Q: What does r²SCAN give for cubic Ca2Sn in Fm-3m?
A: The electron effective mass m* is 0.47 m_0.

Task: estimate the r2SCAN+U+rVV10 result for Cr2O5 in Pmmn.
Answer: largest sphere-integrated spin magnetisation 0.74 μ_B, mean spin splitting ⟨ΔEs⟩ of the filled bands (topmost 1 eV) 0.005 eV and average spin splitting in the lowest 1 eV of unoccupied states 0.006 eV

Q: What does r2SCAN with spin–orbit coupling give for Nb₆MnGa in Pm3̄, cubic?
A: The Nb orbital moment for magnetization along the a axis is -0.011 μ_B and the Mn orbital moment for magnetization along the a axis is -0.004 μ_B.

Task: estimate the r²SCAN result for Fe6GaGe in P4/mmm.
Answer: unscreened plasma frequency 4.25 eV, rms Fermi velocity ⟨v_F²⟩^(1/2) 4.27 ×10⁵ m/s, λ × ρ0 12.8 ×10⁻¹⁶ Ω m², ωp,min 4.17 eV, ħω_p (max) 4.29 eV and best-axis ρλ 12.4 ×10⁻¹⁶ Ω m²

Task: estimate the r²SCAN result for La2Pt4Zn3In in P-4m2.
Answer: width of the hyperbolic region 0.00 eV and mean imaginary part of the interband dielectric function from 800 to 2500 nm 47

Q: What does r²SCAN give for Sr2AgZnN in P21/m?
A: The mean imaginary part of the interband dielectric function from 800 to 2500 nm is 15.

Q: What does r²SCAN give for Mg₄GaSn₂ in I4/mmm, tetragonal?
A: The bare Drude plasma energy is 4.62 eV, the lowest principal unscreened plasma frequency is 3.43 eV, the lowest plasmon energy ħω_pl is 12.65 eV, the −ε′/ε″ (633 nm) is 0.37, the solar-weighted absorptance of an optically thick sample is 30 % and the visible light transmission (VLT) through a 10 nm film is 15 %.

Task: estimate the r²SCAN result for K₂U₃Te₄O₁₈ in P1̄, triclinic.
Answer: average atomic basin volume of potassium from Bader analysis 19.4 Å^3, average atomic basin volume of uranium from Bader analysis 14.4 Å^3, average atomic basin volume of tellurium from Bader analysis 18.4 Å^3 and average atomic basin volume of oxygen from Bader analysis 15.4 Å^3